r²SCAN with HSE06 band edges predicts that a Li monovacancy in Li4WO5 [P-1] (1f site at (0.5, 0, 0.5), at the chemical potential limit giving the lowest defect formation energy) has a formation energy with Fermi level in mid gap of 0.70 eV.
r²SCAN+rVV10 predicts that Na2TeCl6 [R-3] has an energy of formation of -1.4 eV/atom.
r²SCAN+rVV10 predicts that ZrAs2Te [Pm] has an exfoliation energy of 19.9 meV/Å², an exfoliation energy of 70 meV/atom and an exfoliation energy from a better stacking of 21.3 meV/Å².
r²SCAN gives the (102) surface of Ba4SrSn5O15 [P4/mmm] (ending in SnO2 over BaO, SnO2, BaO, SnO2, BaO, SnO2 and BaO) a work function of 5.0 eV.
r²SCAN gives Cl on S's site next to Ti on Mo's site in 2H-MoS2 [P63/mmc] a binding energy (positive if they attract) (Cl_S(+1) + Ti_Mo(-1) → Cl_S–Ti_Mo(0)) of 0.96 eV and a binding energy (positive if they attract) (Cl_S(+1) + Ti_Mo(-2) → Cl_S–Ti_Mo(-1)) of 1.35 eV.
r²SCAN gives a random alloy of (Ta0.375V0.625)2O5 [C2/c] a mixing energy of 18.3 meV/atom, an interaction parameter of 0.273 eV per shared site, a density of 6.07 g/cm³ and a volume above Vegard's law of 0.7 %.
HSE gives substitutional Y on the La site complexed with substitutional Zr on the La site in hexagonal lanthanum(III) oxide [P-3m1] a net spin moment (charge +1) of 0 μB and a net spin moment (charge -1) of 0 μB.
r²SCAN+rVV10 with HSE06 band edges predicts that substitutional Sn on the In site in InGaS3 [Cmc21] has an emission width at 300 K (hole capture at charge 0) of 0.37 eV.
PBE0 gives substitutional Be on the Al site complexed with a N monovacancy in aluminium nitride (remark: at or just beyond a band edge in HSE06) a transition level above valence band (-1/-2) of 6.03 eV and a transition level below conduction band (-1/-2) of 0.29 eV.
r²SCAN with HSE06 band edges gives substitutional N on the O site in Ba2SrWO6 [R-3] a unpaired electrons (charge +3) of 0.00, a unpaired electrons (charge +2) of 1, a unpaired electrons (charge +1) of 0.00 and a unpaired electrons (charge -1) of 0.00.
HSE predicts that MgMnGa4Se8(102) surface [P-4] (outermost layer Se, subsurface MgGa2Se3, from the bulk band edges) has an ionization energy of 6.7 eV.
r²SCAN predicts that CuGa2S4(100) surface [P-42m] (outermost layer a half-occupied layer of Ga, subsurface 2 S) has a work function of 6.0 eV.
r²SCAN+rVV10 with HSE06 band edges predicts that substitutional Zr on the La site in La3Au3Bi4 [I-43d] (in the growth regime where the defect forms most readily) has a formation energy with Fermi level at valence band top (charge +1) of 0.48 eV and a formation energy with Fermi level at valence band top (charge 0) of 1.25 eV.
HSE predicts that MgZn2S3(100) surface [Imm2] (outermost layer MgZn2S3, subsurface MgZn2S3, from the bulk band edges) has an electron affinity of 3.2 eV.
r²SCAN with HSE06 band edges predicts that Fe on Be's site in BeSiP2 [I-42d] has a zero phonon line (electron capture at charge +1) of 1.41 eV, a relaxation energy (electron capture at charge +1) of 0.11 eV, an emission peak if radiative (electron capture at charge +1) of 1.31 eV and an emission width at 300 K (electron capture at charge +1) of 0.18 eV.
r²SCAN+rVV10 gives Cu2SnTe2 [C2/c] a computed layer band gap of 0.59 eV, a computed layer least direct gap of 0.72 eV and a computed layer band gap with spin-orbit coupling of 0.53 eV.
r²SCAN predicts that CoFe2Se4(20-1) surface [C2/m] (outermost layer Se, subsurface Se and Fe) has an outer atoms move out from slab middle (Se) of 0.00 Å.
r²SCAN with HSE06 band edges predicts that interstitial H in Fr2ZrW3O12 [C2] (remark: further charges may be stable) has a zero phonon line (hole capture at charge 0) of 3.46 eV, a relaxation energy (hole capture at charge 0) of 0.74 eV, a mean phonon energy (hole capture at charge 0) of 89 meV, a lower bound on the Huang Rhys factor (hole capture at charge 0) of 8.3, a classical barrier to nonradiative capture (hole capture at charge 0) of 2.49 eV and an emission peak if radiative (hole capture at charge 0) of 2.72 eV.
r²SCAN gives La2Ag3Ga(001) surface [Pmm2] (outermost layer Ag, subsurface Ag and La) a work function of 3.7 eV.
r²SCAN predicts that Sc6NiTe2(11-20) surface [P-62m] (outermost layer Sc, subsurface 2 Sc and, on the other side, outermost layer Sc, subsurface 2 Sc and NiTe2) has a mean surface energy of 1.03 J/m² and a mean tensile surface stress averaged over directions of 0.1 N/m.
r²SCAN+U predicts that the (001) surface of SrTi4O8 [C2/m] (ending in half a plane of Sr over 4 O, from the bulk band edges) (remark: The ionisation energy lies outside the usual range, so it may be wrong) has an ionization energy of 1.4 eV.
r²SCAN predicts that DyCuSi(0001) surface [P63/mmc] (outermost layer a half-occupied layer of Dy, subsurface CuSi) has a work function of 2.1 eV.
r²SCAN+rVV10 with HSE06 band edges gives zinc-blende InAs [F-43m] a p type limit above valence band of -0.75 eV and a n type limit below conduction band of -1.23 eV.
HSE gives MnSnF4(1-11) surface [P-1] (outermost layer F, subsurface F and F, from the bulk band edges) an electron affinity of 2.8 eV.
r²SCAN+U predicts that Ca3Mo2O7(110) surface [Cc] (outermost layer O (out of CaO), subsurface Ca (out of CaO) and MoO2, from the bulk band edges) has an electron affinity of 2.5 eV.
HSE predicts that BaCa2MgSi2O8(10-10) surface [P-3] (outermost layer a half-occupied layer of BaMg, subsurface O, from the bulk band edges) has an ionization energy of 5.7 eV.
r²SCAN predicts that Y6GaAl2(110) surface [Immm] (outermost layer a half-occupied layer of Ga, subsurface Y) has a work function of 3.4 eV.
r²SCAN+rVV10 with HSE06 band edges gives substitutional O on the Sb site in gallium(III) antimonide a unpaired electrons (charge -1) of 0.00, a unpaired electrons (charge -2) of 1 and a unpaired electrons (charge -3) of 0.00.
r²SCAN+rVV10 gives Ba6TeSe2S3(100) surface [C2/m] (outermost layer Ba, subsurface BaSeS, from the bulk band edges) an electron affinity of 2.1 eV.
r²SCAN+U gives the (110) surface of BaMn2Si2O7 [C2/c] (ending in O over O and O) a moment within spheres of topmost atoms (Mn) of 3.97 μB.
r²SCAN predicts that SrLaPd4In2(10-10) surface [P-6m2] (outermost layer a half-occupied layer of In, subsurface LaPd2) has a work function of 3.8 eV.
HSE gives interstitial H in Cu2ZnGeTe3S [Cm] a transition level above valence band (+1/0) of 0.46 eV and a transition level below conduction band (+1/0) of 0.02 eV.